| Crystal | Space group | Case | Functional | Remark | Calculated Eg [eV] |
|---|---|---|---|---|---|
| Sn2Zr2S5Se3 | P3m1 | under an applied pressure of 2 GPa | TPSSh | - | 1.04 |
| Ni5Pd2Fe2 | C2/m | (010) in-plane biaxial strain of +3%, no out-of-plane cell relaxation | HSE06 | - | 0.00 |
| SnTeSe4 | C2/m | - | LDA (VWN) | doubtful: the gap is so narrow that the bands may be crossed or inverted | 0.13 |
| dimercury difluoride | I4/mmm | - | HSE06+D3 | doubtful: two programs disagree under rev-vdW-DF2 | 2.51 |